* amorphous Al2O3 with 7.2 OH per nm², reaction MoF6 → MoF5* + F* at a full inhibitor layer of (dimethylamino)trimethylsilane (bound by SiMe3(NMe2) + H* → SiC3H9* + C2H7N; 2.7 per nm²), 1.11 nm² cell, gas at 10 Pa: transition-state theory on r2SCAN+rVV10 (remark: not checked against measurements; one patch of a glass that a learned potential made; the slab has a lower form; with estimated vibrations) lg(r_net / s⁻¹) per site, competing pathways excluded, T = 250 °C -17.5, lg(r_net / s⁻¹) per site, competing pathways excluded, T = 400 °C -13.9
* amorphous HfO2 with 6.7 OH/nm², reaction [C5H7O2]* + HfCpCl3 → Cl* + [C5H7O2]Hf(C5H5)Cl2* (HfCpCl3 = trichloro(cyclopentadienyl)hafnium) at a full inhibitor layer of acetylacetone (enol) (bound by Hacac + OH* → C5H7O2* + H2O; 3.3 per nm²), 1.19 nm² cell, gas at 10 Pa: transition-state theory on r2SCAN+rVV10 (remark: not checked against measurements; from a constrained structure, not a true saddle; in the adsorbed product the ligand only bridges to the surface; one patch of a glass that a learned potential made; the product can fall back, so it assumes a further step that takes 1 s; the true top may be higher; with estimated vibrations) lg(r_net / s⁻¹) per site, competing pathways excluded, T = 150 °C -12.9, lg(r_net / s⁻¹) per site, competing pathways excluded, T = 250 °C -13.2, lg(r_net / s⁻¹) per site, competing pathways excluded, T = 350 °C -13.5